Calculated properties

formula	system	theory	remark	result
V_O + H near the interface of o-Hf0.5Zr0.5O2(100) on amorphous SiO2	in o-Hf0.5Zr0.5O2, 1.8 Å away from interface 2	HSE06	one site in one model	net spin moment of the cell at charge -1 0.00 μB; nearest-neighbour distance of the H atom (H–Zr), q = -1 2.053 Å; intrinsic atomic orbital (IAO) partial charge of H in charge state -1 -0.24 e
interstitial O near the interface of SiO2 on 4H-SiC(11-20)	1.4 Å into the 4H-SiC from interface 1, bonded to 2 Si at charge +2, bonded to 3 Si at charge -2	HSE06	one site in one model; the defect moves or rebonds away from this site	net spin moment of the cell at charge 0 0.00 μB; nearest-neighbour distance of the O atom (O–Si), q = 0 1.599 Å; intrinsic atomic orbital (IAO) partial charge of O in charge state 0 -0.91 e
Ge on Hf's site near the interface of monoclinic HfO2(001) on amorphous SiO2	in monoclinic HfO2, 0.5 Å from interface 2, at a 7-O coordinated site	HSE06	one site in one model	net spin moment of the cell at charge 0 0.00 μB; nearest-neighbour distance of the Ge atom (Ge–O), q = 0 1.716 Å; intrinsic atomic orbital (IAO) partial charge of Ge in charge state 0 1.64 e
free-standing 2H-WS2 monolayer with Lu at the W site	-	HSE06	the spin is unsure; may be a broken-symmetry spin state; such sites, shapes and spins missed their lab check	total spin magnetisation (q = +1) 0.0 μB
an O vacancy with added F near the interface of amorphous HfO2 on amorphous Al2O3	1.9 Å into the amorphous HfO2 from interface 1	HSE06	one site in one model	net spin moment of the cell at charge +1 0.00 μB; nearest-neighbour distance of the F atom (F–Hf), q = +1 2.134 Å; intrinsic atomic orbital (IAO) partial charge of F in charge state +1 -0.51 e
O vacancy decorated with 2 H atoms near the amorphous Al2O3/amorphous SiO2 interface	2.6 angstroms inside the Al2O3 (amorphous) from interface 1	HSE06	one site in one model; the passivant doesn't stay bonded at the defect	net spin moment of the cell at charge +1 1 μB; maximum Hirshfeld spin moment on a single atom (Al), charge state +1 0.51 μB
Si DB (N_3 back-bonds) with added Cl, Si3N4 on polar Al0.25Ga0.75N, near-interface	5.1 Å deep in a-Si3N4 on N-face Al0.25Ga0.75N (000-1), interface 2	HSE06	one site in one model	net spin moment of the cell at charge 0 0.00 μB; nearest-neighbour distance of the Cl atom (Cl–Si), q = 0 1.990 Å; intrinsic atomic orbital (IAO) partial charge of Cl in charge state 0 -0.21 e
interstitial O near the interface of Al2O3 on cation-terminated In0.5Ga0.5As(001)	5.8 Å into the amorphous Al2O3 from interface 1, the upper cation-terminated (001) face of In0.5Ga0.5As against Al2O3, bonded to 2 Al + 1 O at charge 0, bonded to 3 Al at charge -2	HSE06	one site in one model	net spin moment of the cell at charge 0 0.00 μB; shortest bond length of the O atom, to O, charge state 0 1.445 Å; intrinsic atomic orbital (IAO) partial charge of O in charge state 0 -0.44 e
P substituting for Si near the interface between Si4O5N2 and Si(001)	d = 1.6 Å from interface 2 into a-Si4O5N2, first shell 1 N / 3 O	HSE06	one site in one model	net spin moment of the cell at charge 0 1 μB; nearest-neighbour distance of the P atom (P–O), q = 0 1.610 Å; intrinsic atomic orbital (IAO) partial charge of P in charge state 0 1.30 e; maximum Hirshfeld spin moment on a single atom (Si), charge state 0 0.39 μB
P replacing one Si atom near the interface of the HfO2/Si(001) stack after H addition	0.4 Å below the upper HfO2/Si(001) interface (interface 1), in the Si	HSE06	one site in one model	net spin moment of the cell at charge 0 0.00 μB
Si_3≡Si• with added SH near the interface of HfSiO4 on Si(001)	0.6 Å deep in Si, interface 2, bottom Si(001)/HfSiO4 interface	HSE06	one site in one model; its depth differs with its charge	net spin moment of the cell at charge 0 0.00 μB
Si dangling bond (backed by two O and one Si) with added Br near the interface of SiO2 on Si(110)	1.4 angstroms inside the SiO2 (amorphous) from interface 1	HSE06	one site in one model	net spin moment of the cell at charge 0 0.00 μB; nearest-neighbour distance of the Br atom (Br–Si), q = 0 2.197 Å; intrinsic atomic orbital (IAO) partial charge of Br in charge state 0 -0.21 e